* FeVO₄ (ferric vanadate) (Pnc2), lead-for-iron substitution, 1 out of 4: N12 (remark: not the ground state) net spin moment of the cell 14 μB, largest spin moment on one atom 3.701 μB
* NaBa₃RuO₆ (R3̄c), cesium-for-barium substitution, 1 out of 12: mBEEF (remark: not the ground state) net spin moment of the cell 11 μB, largest spin moment on one atom 1.944 μB
* RuIr₃Co₃ (P6₃/m), copper-for-ruthenium substitution, 1 out of 4: hybrid DFT (HSE06) (remark: doubtful) net spin moment of the cell 35.39 μB
* beta-magnesium molybdate, zinc-for-molybdenum substitution (site 2 of 2), 1 out of 4: BLYP net spin moment of the cell 4 μB, largest spin moment on one atom 1.361 μB
* ordered Cd₀.₅Hg₀.₅S₀.₅Se₀.₅ (Cm), bismuth-for-sulfur substitution (site 1 of 4), 1 out of 8: r2SCAN+D3(BJ)-ATM (remark: doubtful) net spin moment of the cell 0.222 μB, largest spin moment on one atom 0.060 μB
* Ca2VN3 (Cmc21), neutral N vacancy (5-fold site), 36-atom cell: r2SCAN+rVV10 net spin moment of the cell 1 μB, largest spin moment on one atom 0.555 μB
* ThTa₂O₇ (P1̄), neutral oxygen vacancy (site 4 of 7), 40-atom host supercell: DFT-PBEsol (remark: doubtful: it relaxed to a cell whose proportions differ from the given one's by over 8%) net spin moment of the cell 0.667 μB, largest spin moment on one atom 0.073 μB
* CsFeF4 (P4/nmm), neutral Fe vacancy, 24-atom cell: DFT-PBEsol (remark: not the ground state) net spin moment of the cell 13.98 μB, largest spin moment on one atom 4.137 μB
* PtBr₂I₂ (C2/m), tellurium-for-bromine substitution, 1 out of 10: r2SCAN0 net spin moment of the cell 1 μB, largest spin moment on one atom 0.649 μB
* Y₄FeZn₃ (P4/mmm), neutral zinc-on-yttrium antisite defect (8-fold site), 32-atom host supercell: DFT-PBEsol (remark: doubtful) net spin moment of the cell 4.34 μB
* ordered In₀.₃₇₅Al₀.₆₂₅P₀.₁₂₅As₀.₈₇₅ (Cm), neutral aluminum-on-arsenic antisite defect (site 7 of 7), 48-atom host supercell: DFT-PBEsol (remark: doubtful: the moment doesn't fit the electron count, so bands are partly filled on this k-mesh) net spin moment of the cell 1.555 μB, largest spin moment on one atom 0.258 μB
* ordered In₀.₅Ga₀.₅Te, lead-for-indium substitution in a sheet, 1 out of 9: DFT (r2SCAN) net spin moment of the cell 1 μB, largest spin moment on one atom 0.181 μB